Calculated properties

Crystal  Space group  Case  Theory  Remark  Result  experimental value
Gd2SSe2  P-6m2, no. 187  -  PBE  -  density 5.394 g/cm³; mean distance to the nearest neighbour 2.804 Å; lattice constant a 4.435 Å; lattice constant c 9.120 Å; mean distance from the Gd site to its first shell of neighbours 2.875 Å  -
Mg2SnGeN4  Pc  +2% uniaxial strain along [001], other dimensions held  HSE06@PBE  -  theoretical smallest direct gap 2.876 eV  -
Pt2Cu3Al5  P4/mmm  +0.75% biaxial strain in the (001) plane  r2SCAN  doubtful  density of states within about 0.2 eV of the Fermi level 0.264 states/eV per atom  -
ilmenite-type zinc tin trioxide  R-3, no. 148  -  MACE-MPA-0 (machine-learned potential)  -  bulk modulus 151 GPa  -
iron triantimonide skutterudite  -  -  r2SCAN  -  lowest optical phonon at the zone centre (negative if imaginary) 73.34 cm⁻¹  -
PbMg2SeTe2  Imm2  -1% uniaxial strain along [010]  HSE06@PBE  -  theoretical smallest direct gap 2.161 eV  -
HfNbN2  P-6m2, no. 187  -  PBEsol  -  density of states within about 0.2 eV of the Fermi level 0.421 states/eV per atom; mean Fermi velocity 3.489 10⁵ m/s  -
Pb2TiNbO6  P4/mmm  -  PET-OMat-S (machine-learned potential)  -  volume 13.3 Å³/atom  -
scandium orthoniobate (ScNbO4)  P-4m2, no. 115  at the lattice parameters of YNbO4  LDA  doubtful  mean electron mass 0.59 m_e  -
SnSi5  P3m1, no. 156  -  LDA  -  energy of formation 0.10 eV/atom  -
TiAu3Al8  C222  -  PBE  -  density of states within about 0.4 eV of the Fermi level 0.426 states/eV per atom  -
anti-K2NiF4-type Ba4Bi2O  -  -  PET-OMat-S+D3(BJ) (machine-learned potential)  -  volume 37.2 Å³/atom  -
anatase titania  -  biaxially strained by +3% in the (001) plane, cell otherwise fixed  PBEsol  -  mean electronic relative permittivity 6.820; long-wavelength refractive index (mean over directions) 2.612  unstrained TiO2 (anatase, I41/amd): electronic permittivity 6.25 (single crystal, from square of refractive index), refractive index 2.45
GeSi2N4  R3m, no. 160  (11-20) in-plane biaxial strain of +3.6%  GLLB-SC  -  theoretical smallest direct gap 3.946 eV  -
SnZnSSe  -  freestanding sheet, at the lattice parameters of SnCdSSe  HSE06  -  theoretical band gap 1.05 eV  -
Nb4FeSi  P4/mcc, no. 124  -  PBEsol  -  energy of formation -0.33 eV/atom  -